We ran r²SCAN on a freestanding nanowire (growth direction [100], diameter 1.24 nm) of tantalum arsenide in I41md, No. 109 (24-atom Ta12As12 repeat unit, axial transport at 300 K) (remark: not checked against measurements; partly reconstructed from the ideal cut; magnetic here, unlike the bulk, perhaps spuriously; its moments gain little, and may vanish with more k-points; very sensitive to the Fermi level) and found that its ballistic quantum conductance at ΔE_F = -0.2 eV is 3.31 G₀, its ballistic quantum conductance at ΔE_F = -0.1 eV is 3.59 G₀, its ballistic quantum conductance at ΔE_F = +0.1 eV is 2.92 G₀ and its ballistic quantum conductance at ΔE_F = +0.2 eV is 2.92 G₀.
When a freestanding nanowire (growth direction [111], diameter 0.47 nm) of elemental silver in Fm-3m, No. 225 (7-atom repeat unit, axial transport at 300 K) is calculated with RPBE on rescaled r²SCAN geometries (remark: not checked against measurements; very sensitive to the Fermi level; run without spin, though it may be magnetic), the ballistic quantum conductance at ΔE_F = -0.2 eV is 1.90 G₀, the ballistic quantum conductance at ΔE_F = -0.1 eV is 1.99 G₀, the ballistic quantum conductance at ΔE_F = +0.1 eV is 0.654 G₀ and the ballistic quantum conductance at ΔE_F = +0.2 eV is 0.244 G₀.
When a freestanding nanowire (growth direction [111], diameter 0.75 nm) of AlPt in P213, No. 198 (26-atom Al13Pt13 repeat unit, axial transport at 300 K) is calculated with PBEsol on rescaled r²SCAN geometries (remark: not checked against measurements; partly reconstructed from the ideal cut; very sensitive to the Fermi level), the Sharvin conductance is 1.99 G₀, the area-specific ballistic conductance G_bal/A is 0.346 ×10¹⁵ S/m², the bulk-normalized ballistic conductance per area is 1.66 and the bulk-normalized conductivity (CRTA, same τ as bulk) is 0.999.
We ran RPBE on rescaled r²SCAN geometries on a free-standing 1.06 nm diameter [100] nanowire of Ta in Im-3m (16 atoms per repeat, 300 K, current along the wire) (remark: not checked against measurements; run without spin, though it may be magnetic) and found that its Sharvin conductance is 13.5 G₀, its area-specific ballistic conductance G_bal/A is 1.17 ×10¹⁵ S/m², its bulk-normalized ballistic conductance per area is 0.674 and its bulk-normalized conductivity (CRTA, same τ as bulk) is 0.497.
When a freestanding nanowire (growth direction [2-1-10], diameter 0.44 nm) of ruthenium metal in P63/mmc, No. 194 (3-atom repeat unit, axial transport at 300 K) is calculated with r²SCAN (remark: not checked against measurements; magnetic here, unlike the bulk, perhaps spuriously), the ballistic quantum conductance at ΔE_F = -0.2 eV is 3.36 G₀, the ballistic quantum conductance at ΔE_F = -0.1 eV is 3.42 G₀, the ballistic quantum conductance at ΔE_F = +0.1 eV is 4.23 G₀ and the ballistic quantum conductance at ΔE_F = +0.2 eV is 4.51 G₀.
When a free-standing 2.35 nm diameter [100] nanowire of Al in Fm-3m (109 atoms per repeat, 300 K, current along the wire) is calculated with RPBE on rescaled r²SCAN geometries (remark: not checked against measurements; the k-mesh may miscount a channel), the Sharvin conductance is 62.4 G₀, the area-specific ballistic conductance G_bal/A is 1.08 ×10¹⁵ S/m², the bulk-normalized ballistic conductance per area is 0.704 and the bulk-normalized conductivity (CRTA, same τ as bulk) is 0.530.
When a freestanding nanowire (growth direction [110], diameter 0.98 nm) of platinum in Fm-3m, No. 225 (14-atom repeat unit, axial transport at 300 K) is calculated with r²SCAN on rescaled PBEsol geometries (remark: not checked against measurements), the ballistic quantum conductance at ΔE_F = -0.2 eV is 14.4 G₀, the ballistic quantum conductance at ΔE_F = -0.1 eV is 12.6 G₀, the ballistic quantum conductance at ΔE_F = +0.1 eV is 12.8 G₀ and the ballistic quantum conductance at ΔE_F = +0.2 eV is 12.0 G₀.
We ran PBEsol on rescaled r²SCAN geometries on a freestanding nanowire (growth direction [111], diameter 0.94 nm) of titanium mononitride in Fm-3m, No. 225 (54-atom Ti27N27 repeat unit, axial transport at 300 K) (remark: not checked against measurements; functionals differ widely on its moments; the k-mesh may miscount a channel) and found that its Sharvin conductance is 2.38 G₀, its area-specific ballistic conductance G_bal/A is 0.267 ×10¹⁵ S/m², its bulk-normalized ballistic conductance per area is 0.201, its bulk-normalized conductivity (CRTA, same τ as bulk) is 0.0430 and its majority-spin fraction of the ballistic conductance is 40 %.
We ran PBEsol on rescaled r²SCAN geometries on a freestanding nanowire (growth direction [010], diameter 1 nm) of nickel monosilicide in Pnma, No. 62 (22-atom Ni11Si11 repeat unit, axial transport at 300 K) (remark: not checked against measurements) and found that its Sharvin conductance is 6.02 G₀, its area-specific ballistic conductance G_bal/A is 0.598 ×10¹⁵ S/m², its bulk-normalized ballistic conductance per area is 1.04 and its bulk-normalized conductivity (CRTA, same τ as bulk) is 0.495.
When a freestanding nanowire (growth direction [110], diameter 0.78 nm) of scandium trialuminide in Pm-3m, No. 221 (16-atom Al12Sc4 repeat unit, axial transport at 300 K) is calculated with RPBE on rescaled r²SCAN geometries (remark: not checked against measurements; functionals differ widely on its moments; its moments gain little, and may vanish with more k-points), the Sharvin conductance is 4.54 G₀, the area-specific ballistic conductance G_bal/A is 0.727 ×10¹⁵ S/m², the bulk-normalized ballistic conductance per area is 1.30 and the bulk-normalized conductivity (CRTA, same τ as bulk) is 0.590.
We ran RPBE on rescaled PBEsol geometries on a freestanding nanowire (growth direction [100], diameter 0.59 nm) of cobalt in Fm-3m, No. 225 (9-atom repeat unit, axial transport at 300 K) (remark: not checked against measurements) and found that its ballistic quantum conductance at ΔE_F = -0.2 eV is 5.92 G₀, its ballistic quantum conductance at ΔE_F = -0.1 eV is 5.96 G₀, its ballistic quantum conductance at ΔE_F = +0.1 eV is 7.41 G₀ and its ballistic quantum conductance at ΔE_F = +0.2 eV is 7.94 G₀.
When a freestanding nanowire (growth direction [100], diameter 1.07 nm) of gold in Fm-3m, No. 225 (21-atom repeat unit, axial transport at 300 K) is calculated with PBEsol + non-self-consistent spin-orbit coupling on rescaled r²SCAN geometries (remark: not checked against measurements), the ballistic quantum conductance at ΔE_F = -0.2 eV is 9.87 G₀, the ballistic quantum conductance at ΔE_F = -0.1 eV is 9.69 G₀, the ballistic quantum conductance at ΔE_F = +0.1 eV is 8.52 G₀ and the ballistic quantum conductance at ΔE_F = +0.2 eV is 10.1 G₀.
When a freestanding nanowire (growth direction [100], diameter 0.78 nm) of cobalt aluminide in Pm-3m, No. 221 (12-atom Al6Co6 repeat unit, axial transport at 300 K) is calculated with r²SCAN on rescaled PBEsol geometries (remark: not checked against measurements), the Sharvin conductance is 6.50 G₀, the area-specific ballistic conductance G_bal/A is 1.05 ×10¹⁵ S/m², the bulk-normalized ballistic conductance per area is 2.53 and the bulk-normalized conductivity (CRTA, same τ as bulk) is 2.12.
We ran PBEsol + non-self-consistent spin-orbit coupling on rescaled r²SCAN geometries on a freestanding nanowire (growth direction [2-1-10], diameter 0.84 nm) of niobium disilicide in P6222, No. 180 (18-atom Nb6Si12 repeat unit, axial transport at 300 K) (remark: not checked against measurements; partly reconstructed from the ideal cut) and found that its ballistic quantum conductance at ΔE_F = -0.2 eV is 3.71 G₀, its ballistic quantum conductance at ΔE_F = -0.1 eV is 4.56 G₀, its ballistic quantum conductance at ΔE_F = +0.1 eV is 2.25 G₀ and its ballistic quantum conductance at ΔE_F = +0.2 eV is 3.32 G₀.
We ran PBEsol + non-self-consistent spin-orbit coupling on rescaled r²SCAN geometries on a freestanding nanowire (growth direction [111], diameter 0.47 nm) of molybdenum in Im-3m, No. 229 (3-atom repeat unit, axial transport at 300 K) (remark: not checked against measurements; the relaxation wasn't fully converged; functionals differ widely on its moments) and found that its Sharvin conductance is 6.94 G₀, its area-specific ballistic conductance G_bal/A is 3.17 ×10¹⁵ S/m², its bulk-normalized ballistic conductance per area is 2.48 and its bulk-normalized conductivity (CRTA, same τ as bulk) is 1.54.
We ran RPBE on rescaled r²SCAN geometries on a free-standing 0.58 nm diameter [010] nanowire of RhSi in Pnma (6 atoms per repeat, as Rh3Si3, 300 K, current along the wire) (remark: not checked against measurements) and found that its ballistic quantum conductance at ΔE_F = -0.2 eV is 2.02 G₀, its ballistic quantum conductance at ΔE_F = -0.1 eV is 2.00 G₀, its ballistic quantum conductance at ΔE_F = +0.1 eV is 1.52 G₀ and its ballistic quantum conductance at ΔE_F = +0.2 eV is 1.86 G₀.
When a freestanding nanowire (growth direction [111], diameter 0.43 nm) of ruthenium monosilicide in Pm-3m, No. 221 (6-atom Ru3Si3 repeat unit, axial transport at 300 K) is calculated with r²SCAN (remark: not checked against measurements; magnetic here, unlike the bulk, perhaps spuriously), the ballistic quantum conductance at ΔE_F = -0.2 eV is 1.59 G₀, the ballistic quantum conductance at ΔE_F = -0.1 eV is 1.53 G₀, the ballistic quantum conductance at ΔE_F = +0.1 eV is 2.53 G₀ and the ballistic quantum conductance at ΔE_F = +0.2 eV is 3.03 G₀.
When a freestanding nanowire (growth direction [100], diameter 0.95 nm) of ruthenium aluminide in Pm-3m, No. 221 (16-atom Al8Ru8 repeat unit, axial transport at 300 K) is calculated with PBEsol on rescaled r²SCAN geometries (remark: not checked against measurements; functionals differ widely on its moments), the ballistic quantum conductance at ΔE_F = -0.2 eV is 13.8 G₀, the ballistic quantum conductance at ΔE_F = -0.1 eV is 12.4 G₀, the ballistic quantum conductance at ΔE_F = +0.1 eV is 12.6 G₀ and the ballistic quantum conductance at ΔE_F = +0.2 eV is 11.1 G₀.
When a free-standing 0.46 nm diameter [10-10] nanowire of WC in P-6m2 (8 atoms per repeat, as W4C4, 300 K, current along the wire) is calculated with RPBE on rescaled r²SCAN geometries (remark: not checked against measurements; partly reconstructed from the ideal cut; gapped, so only thermal carriers conduct and the value is very unsure), the Sharvin conductance is 0.0009 G₀, the area-specific ballistic conductance G_bal/A is 0.0004 ×10¹⁵ S/m², the bulk-normalized ballistic conductance per area is 0.0015 and the bulk-normalized conductivity (CRTA, same τ as bulk) is 0.0004.
We ran PBEsol on rescaled r²SCAN geometries on a freestanding nanowire (growth direction [001], diameter 0.59 nm) of iridium monosilicide in Pnma, No. 62 (12-atom Ir6Si6 repeat unit, axial transport at 300 K) (remark: not checked against measurements; partly reconstructed from the ideal cut; its moments gain little, and may vanish with more k-points) and found that its Sharvin conductance is 2.37 G₀, its area-specific ballistic conductance G_bal/A is 0.684 ×10¹⁵ S/m², its bulk-normalized ballistic conductance per area is 2.07, its bulk-normalized conductivity (CRTA, same τ as bulk) is 3.09 and its majority-spin fraction of the ballistic conductance is 58 %.
When a freestanding nanowire (growth direction [2-1-10], diameter 0.48 nm) of molybdenum phosphide in P-6m2, No. 187 (4-atom Mo2P2 repeat unit, axial transport at 300 K) is calculated with PBEsol + non-self-consistent spin-orbit coupling on rescaled r²SCAN geometries (remark: not checked against measurements), the ballistic quantum conductance at ΔE_F = -0.2 eV is 1.51 G₀, the ballistic quantum conductance at ΔE_F = -0.1 eV is 2.55 G₀, the ballistic quantum conductance at ΔE_F = +0.1 eV is 2.00 G₀ and the ballistic quantum conductance at ΔE_F = +0.2 eV is 2.00 G₀.
When a freestanding nanowire (growth direction [110], diameter 0.47 nm) of nickel disilicide in Fm-3m, No. 225 (5-atom Ni2Si3 repeat unit, axial transport at 300 K) is calculated with PBEsol on rescaled r²SCAN geometries (remark: not checked against measurements; its moments gain little, and may vanish with more k-points), the ballistic quantum conductance at ΔE_F = -0.2 eV is 3.32 G₀, the ballistic quantum conductance at ΔE_F = -0.1 eV is 3.69 G₀, the ballistic quantum conductance at ΔE_F = +0.1 eV is 1.73 G₀ and the ballistic quantum conductance at ΔE_F = +0.2 eV is 1.05 G₀.
When a free-standing 0.63 nm diameter [110] nanowire of Ir in Fm-3m (6 atoms per repeat, 300 K, current along the wire) is calculated with RPBE on rescaled r²SCAN geometries (remark: not checked against measurements; the relaxation wasn't fully converged; functionals differ widely on its moments), the Sharvin conductance is 8.07 G₀, the area-specific ballistic conductance G_bal/A is 1.95 ×10¹⁵ S/m², the bulk-normalized ballistic conductance per area is 0.979, the bulk-normalized conductivity (CRTA, same τ as bulk) is 0.587 and the majority-spin fraction of the ballistic conductance is 38 %.
We ran RPBE on rescaled r²SCAN geometries on a freestanding nanowire (growth direction [100], diameter 1.01 nm) of tungsten in Im-3m, No. 229 (16-atom repeat unit, axial transport at 300 K) (remark: not checked against measurements) and found that its ballistic quantum conductance at ΔE_F = -0.2 eV is 11.0 G₀, its ballistic quantum conductance at ΔE_F = -0.1 eV is 15.1 G₀, its ballistic quantum conductance at ΔE_F = +0.1 eV is 14.6 G₀ and its ballistic quantum conductance at ΔE_F = +0.2 eV is 16.7 G₀.
When a free-standing 0.57 nm diameter [010] nanowire of TiSi2 in Fddd (with a the shortest axis and c the longest, 15 atoms per repeat, as Ti5Si10, 300 K, current along the wire) is calculated with RPBE on rescaled r²SCAN geometries (remark: not checked against measurements; partly reconstructed from the ideal cut), the ballistic quantum conductance at ΔE_F = -0.2 eV is 0.962 G₀, the ballistic quantum conductance at ΔE_F = -0.1 eV is 0.403 G₀, the ballistic quantum conductance at ΔE_F = +0.1 eV is 0.312 G₀ and the ballistic quantum conductance at ΔE_F = +0.2 eV is 1.24 G₀.
When a freestanding nanowire (growth direction [100], diameter 0.64 nm) of metallic rhodium in Fm-3m, No. 225 (9-atom repeat unit, axial transport at 300 K) is calculated with RPBE on rescaled r²SCAN geometries (remark: not checked against measurements; functionals differ widely on its moments), the ballistic quantum conductance at ΔE_F = -0.2 eV is 5.00 G₀, the ballistic quantum conductance at ΔE_F = -0.1 eV is 4.04 G₀, the ballistic quantum conductance at ΔE_F = +0.1 eV is 4.29 G₀ and the ballistic quantum conductance at ΔE_F = +0.2 eV is 4.69 G₀.
When a freestanding nanowire (growth direction [100], diameter 0.46 nm) of dimolybdenum nitride in I41/amd, No. 141 (6-atom Mo4N2 repeat unit, axial transport at 300 K) is calculated with PBEsol on rescaled r²SCAN geometries (remark: not checked against measurements; run without spin, though it may be magnetic), the ballistic quantum conductance at ΔE_F = -0.2 eV is 2.96 G₀, the ballistic quantum conductance at ΔE_F = -0.1 eV is 2.92 G₀, the ballistic quantum conductance at ΔE_F = +0.1 eV is 2.00 G₀ and the ballistic quantum conductance at ΔE_F = +0.2 eV is 2.00 G₀.
When a freestanding nanowire (growth direction [100], diameter 0.44 nm) of niobium arsenide in I41md, No. 109 (3-atom NbAs2 repeat unit, axial transport at 300 K) is calculated with RPBE on rescaled r²SCAN geometries (remark: not checked against measurements; very sensitive to the Fermi level), the Sharvin conductance is 1.14 G₀, the area-specific ballistic conductance G_bal/A is 0.568 ×10¹⁵ S/m², the bulk-normalized ballistic conductance per area is 10.6, the bulk-normalized conductivity (CRTA, same τ as bulk) is 8.35 and the majority-spin fraction of the ballistic conductance is 99 %.
We ran RPBE on rescaled r²SCAN geometries on a freestanding nanowire (growth direction [0001], diameter 1.24 nm) of osmium in P63/mmc, No. 194 (37-atom repeat unit, axial transport at 300 K) (remark: not checked against measurements; functionals differ widely on its moments; the k-mesh may miscount a channel) and found that its Sharvin conductance is 12.9 G₀, its area-specific ballistic conductance G_bal/A is 0.820 ×10¹⁵ S/m², its bulk-normalized ballistic conductance per area is 0.580, its bulk-normalized conductivity (CRTA, same τ as bulk) is 0.191 and its majority-spin fraction of the ballistic conductance is 43 %.
We ran r²SCAN on a freestanding nanowire (growth direction [001], diameter 1.28 nm) of molybdenum disilicide in I4/mmm, No. 139 (75-atom Mo25Si50 repeat unit, axial transport at 300 K) (remark: not checked against measurements; magnetic here, unlike the bulk, perhaps spuriously; functionals differ widely on its moments; its moments gain little, and may vanish with more k-points; the k-mesh may miscount a channel) and found that its Sharvin conductance is 4.96 G₀, its area-specific ballistic conductance G_bal/A is 0.300 ×10¹⁵ S/m², its bulk-normalized ballistic conductance per area is 2.50, its bulk-normalized conductivity (CRTA, same τ as bulk) is 1.85 and its majority-spin fraction of the ballistic conductance is 48 %.
When a freestanding nanowire (growth direction [001], diameter 0.96 nm) of copper dialuminide in I4/mcm, No. 140 (24-atom Al16Cu8 repeat unit, axial transport at 300 K) is calculated with RPBE on rescaled r²SCAN geometries (remark: not checked against measurements; partly reconstructed from the ideal cut; very sensitive to the Fermi level), the ballistic quantum conductance at ΔE_F = -0.2 eV is 4.16 G₀, the ballistic quantum conductance at ΔE_F = -0.1 eV is 5.25 G₀, the ballistic quantum conductance at ΔE_F = +0.1 eV is 2.03 G₀ and the ballistic quantum conductance at ΔE_F = +0.2 eV is 2.81 G₀.
When a freestanding nanowire (growth direction [010], diameter 0.45 nm) of titanium monosilicide in Pnma, No. 62 (4-atom Ti2Si2 repeat unit, axial transport at 300 K) is calculated with PBEsol on rescaled r²SCAN geometries (remark: not checked against measurements; a lower magnetic state may have been missed), the Sharvin conductance is 1.64 G₀, the area-specific ballistic conductance G_bal/A is 0.791 ×10¹⁵ S/m², the bulk-normalized ballistic conductance per area is 3.01, the bulk-normalized conductivity (CRTA, same τ as bulk) is 4.51 and the majority-spin fraction of the ballistic conductance is 39 %.